Simulation summary

## C6H12Cl2GeSe2 [Cmc21]
r2SCAN+rVV10 and r2SCAN results
strongest infrared line: 140 cm-1
strongest infrared line's intensity: 199 km/mol
total infrared intensity: 1473 km/mol
highest polar longitudinal frequency: 3107 cm-1

## Mg3CdO4 [Pmmm], holes
r2SCAN+SOC results
Seebeck coefficient at 300 K (doping 1e+18 per cm³): 604 μV/K
Seebeck coefficient at 300 K (doping 1e+19 per cm³): 406 μV/K
Seebeck coefficient at 300 K (doping 1e+20 per cm³): 211 μV/K
Seebeck coefficient at 300 K (doping 1e+21 per cm³): 58 μV/K